First-principles data

| formula | symmetry | system | functional | remark | result |
|---|---|---|---|---|---|
| PtPd₃Bi₈ | No. 148 | Cd_{Bi} defect (next to 1 Bi and 3 Pd), site fraction 1/16 | v2-sregTM | - | density of states within about 0.4 eV of the Fermi level 0.475 states/eV per atom |
| Hf₂Zn₃Ga | No. 69 | In_{Zn} defect (site 2 of 2), site fraction 1/18 | GGA-PBEsol | - | density of states within about 0.4 eV of the Fermi level 0.419 states/eV per atom |
| AuCuAl | No. 40 | - | r²SCAN | doubtful | density of states within about 0.4 eV of the Fermi level 0.243 states/eV per atom |
| PdNb₂S₆ | No. 12 | Hᵢ× defect, cell size N_atoms = 27 | mTASK | - | density of states within about 0.4 eV of the Fermi level 0.149 states/eV per atom |
| CaPd₆In₆ | No. 12 | - | r²SCAN | - | density of states within about 0.4 eV of the Fermi level 0.449 states/eV per atom |
| TiV₂Si₆ | No. 21 | Vac_{V}× defect, cell size N_atoms = 36 | HISS | - | density of states within about 0.4 eV of the Fermi level 0.256 states/eV per atom |
| Zr₂TaSe₆ | - | V_{Zr}× defect in a sheet, cell size N_atoms = 36 | GGA-PBEsol | - | density of states within about 0.4 eV of the Fermi level 0.212 states/eV per atom |
| AgCuIn₄ | No. 66 | - | HSE03 | doubtful | density of states within about 0.4 eV of the Fermi level 0.319 states/eV per atom |
| MgLaPtGe₂ | No. 119 | V_{Ge}× defect, cell size N_atoms = 25 | GGA-PBEsol | - | density of states within about 0.4 eV of the Fermi level 0.403 states/eV per atom |
| PdCu₄ | No. 12 | - | rev-vdW-DF2 | - | density of states within about 0.4 eV of the Fermi level 0.316 states/eV per atom |
| MoRuCoAl9 | R3 | Fe substituting for Co, 1 in 4 | HSE | doubtful: the cells may be in different spin or electronic states, so their differences needn't come from the stated change | density of states within about 0.4 eV of the Fermi level 0.154 states/eV per atom; spin polarisation near the Fermi level -2.51 %; net spin moment of the cell 7.572 μB; largest spin moment on one atom 2.804 μB |
| β-Ti₃Au | - | Co_{Au} defect, Co doping level: 25% | r²SCAN | - | density of states within about 0.4 eV of the Fermi level 1.111 states/eV per atom |
| UNi4Zn | F-43m | neutral U-on-Zn antisite, 24-atom cell | optB86b-vdW | - | density of states within about 0.4 eV of the Fermi level 1.421 states/eV per atom; spin polarisation near the Fermi level 22.73 %; net spin moment of the cell 5.28 μB; largest spin moment on one atom 1.722 μB |
| Pd₂Au₇CuSn₆ | No. 6 | Ag_{Au} defect (site 5 of 7), Ag doping level: 14.3% | vdW-DF3-opt2 | doubtful: the cells may differ in a second way, such as a distortion that only some of them made, so their differences needn't come from the stated change | density of states within about 0.4 eV of the Fermi level 0.371 states/eV per atom |
| Ta₂Fe₆B | No. 225 | V_{B}× defect, cell size N_atoms = 36 | HSEsol | - | density of states within about 0.4 eV of the Fermi level 0.659 states/eV per atom; spin polarisation near the Fermi level -40.04 %; largest spin moment on one atom 2.109 μB |
| Rh₂Pt | No. 164 | - | DFT-LDA | - | density of states within about 0.4 eV of the Fermi level 1.537 states/eV per atom |
| CoPt₃ | No. 221 | Ti_{Co} defect, Ti doping level: 25% | DFT-LDA | - | density of states within about 0.4 eV of the Fermi level 1.326 states/eV per atom; spin polarisation near the Fermi level -40.26 %; net spin moment of the cell 8.183 μB; largest spin moment on one atom 1.867 μB |
| YNi₂Al₃ | No. 191 | V_{Al}× defect (site 1 of 2), cell size N_atoms = 36 | r²SCAN | - | density of states within about 0.4 eV of the Fermi level 0.472 states/eV per atom |
| ScRhCuSi₂ | No. 119 | - | vdW-DF-C09 | - | density of states within about 0.4 eV of the Fermi level 0.570 states/eV per atom |
| MgAg2Sn | P4/mmm | neutral C interstitial, 32-atom cell | HSE | - | density of states within about 0.4 eV of the Fermi level 0.268 states/eV per atom |
| HfTaS₂Se₂ | No. 12 | P_{S} defect, site fraction 1/12 | rVV10 | - | density of states within about 0.4 eV of the Fermi level 0.374 states/eV per atom |
| Co₂AuSe₄ | No. 141 | - | AM05 | - | density of states within about 0.4 eV of the Fermi level 0.518 states/eV per atom |
| TiHfTaSe6 | P1 | - | r2SCAN+D3(BJ)-ATM | - | density of states within about 0.4 eV of the Fermi level 0.387 states/eV per atom |
| Mg₃NbCo₈ | No. 156 | Co_{Mg}× defect (next to 12 Co, 3 Mg and 1 Nb), cell size N_atoms = 36 | r²SCAN | - | density of states within about 0.4 eV of the Fermi level 0.846 states/eV per atom; spin polarisation near the Fermi level -49.88 %; net spin moment of the cell 39.08 μB; largest spin moment on one atom 1.998 μB |
| MnTe₂ | No. 63 | Te_{Mn}× defect, cell size N_atoms = 24 | DFT-LDA | - | density of states within about 0.4 eV of the Fermi level 0.441 states/eV per atom; spin polarisation near the Fermi level 5.31 %; net spin moment of the cell 3.22 μB; largest spin moment on one atom 3.127 μB |
| Ta₆PtSn | No. 200 | Sn_{Pt}× defect, cell size N_atoms = 32 | r²SCAN | - | density of states within about 0.4 eV of the Fermi level 0.957 states/eV per atom |
| SrMgCu10 | Pmmm | - | HSE | - | density of states within about 0.4 eV of the Fermi level 0.278 states/eV per atom |
| ScPd5S | P4/mmm | neutral Sc vacancy, 28-atom cell | HSE | - | density of states within about 0.4 eV of the Fermi level 0.319 states/eV per atom |
| CaPtAs | No. 187 | V_{As}× defect, cell size N_atoms = 24 | AM05 | doubtful | density of states within about 0.4 eV of the Fermi level 0.473 states/eV per atom |
| CoAuIn3 | P3m1 | neutral Au interstitial, 30-atom cell | HSE | doubtful: the average over energy may be far from the value at the Fermi level itself, and can even change the other way | density of states within about 0.4 eV of the Fermi level 0.281 states/eV per atom |
| PtPd₈ | No. 139 | - | r²SCAN | - | density of states within about 0.4 eV of the Fermi level 1.687 states/eV per atom |
| Ti₂V₂C₃N | No. 166 | - | r2SCAN+SOC | - | density of states within about 0.4 eV of the Fermi level 0.432 states/eV per atom |